Calculated properties

Crystal; Symmetry; System; Theory; Remark; Result
Mo1 Ru1; P6̄m2; -; DFT-PBEsol; -; "density of states within about 0.2 eV of the Fermi energy 0.892 states/eV per atom; ⟨v_F⟩ 5.115 10⁵ m/s"
β1-trinickel silicide; -; -; DFT (LDA); doubtful; density of states within about 0.2 eV of the Fermi energy 0.426 states/eV per atom
C1 Ge4 Si3 Sn2; Imm2; +2% biaxial strain in the (001) plane; DFT-r2SCAN; -; "density of states within about 0.2 eV of the Fermi energy 0.094 states/eV per atom; energy relative to the unstrained structure 7.397 meV atom⁻¹; mean in-plane normal stress in the tension-positive convention 2.763 GPa"
Ta1 Te4 W1; P6̄m2; +1.5% biaxial strain in the (0001) plane; rev-vdW-DF2; -; "density of states within about 0.2 eV of the Fermi energy 0.523 states/eV per atom; energy relative to the unstrained structure 4.923 meV atom⁻¹; mean in-plane normal stress in the tension-positive convention 2.028 GPa"
Cs2 F6 Mo1 Zn1; Fm3̄m; -; DFT-PBE; -; "density of states within about 0.2 eV of the Fermi energy 0.766 states/eV per atom; DOS spin polarization near E_F 100 %; largest single-site spin moment (m_max) 1.085 μ_B"
Cd1 Co1 O4 Pt2; P2/m; -; DFT-PBEsol; doubtful: the average over energy may be far from the value at the Fermi level itself, and can even change the other way; density of states within about 0.2 eV of the Fermi energy 0.585 states/eV per atom
CoPtSi2; Pmc21; +0.75% biaxial strain in the (001) plane; optB88-vdW; -; density of states within about 0.2 eV of the Fermi energy 0.217 states/eV per atom
Hf2 N5 Ti2 V1; I4/mmm; -; DFT (LDA); doubtful: the cells may be in different spin or electronic states, so their differences needn't come from the stated change; density of states within about 0.2 eV of the Fermi energy 0.483 states/eV per atom
NiAs-type titanium arsenide; -; -0.8% biaxial strain in the (0001) plane; DFT-r2SCAN; -; "density of states within about 0.2 eV of the Fermi energy 0.761 states/eV per atom; ⟨v_F⟩ 3.178 10⁵ m/s; energy relative to the unstrained structure 1.066 meV atom⁻¹; mean in-plane normal stress in the tension-positive convention -1.294 GPa"
Fe1 Mn2 Pd4 Pt1; Pmm2; -; DFT-r2SCAN; not the ground state; "density of states within about 0.2 eV of the Fermi energy 0.502 states/eV per atom; DOS spin polarization near E_F -44.89 %; largest single-site spin moment (m_max) 4.179 μ_B"
AlB2-type zirconium diboride; P6/mmm; -; DFT-PBE; -; density of states within about 0.2 eV of the Fermi energy 0.105 states/eV per atom
GdIr3; Pm-3m; -; DFT-r2SCAN; -; "density of states within about 0.2 eV of the Fermi energy 0.938 states/eV per atom; ⟨v_F⟩ 4.444 10⁵ m/s; DOS spin polarization near E_F 11.94 %; largest single-site spin moment (m_max) 6.976 μ_B"
ordered CuSe₀.₅Te₀.₅; P6̄m2; -; DFT (LDA); -; "density of states within about 0.2 eV of the Fermi energy 0.580 states/eV per atom; ⟨v_F⟩ 6.140 10⁵ m/s"
NiTe₂ (nickel ditelluride); P3̄m1; on the lattice of PdTe2; LDA (VWN); -; "density of states within about 0.2 eV of the Fermi energy 0.544 states/eV per atom; ⟨v_F⟩ 5.253 10⁵ m/s"
TaWSe4; -; sheet, +1.5% biaxial strain in its plane; DFT (LDA); -; density of states within about 0.2 eV of the Fermi energy 0.521 states/eV per atom
Al3 Cu2 Pt1; Fmm2; at 3 GPa; DFT-r2SCAN; -; density of states within about 0.2 eV of the Fermi energy 0.323 states/eV per atom